| crystal | theory | calculated band gap [eV] |
|---|---|---|
| orthorhombic barium hydride | HSE06@PBE | 3.65 |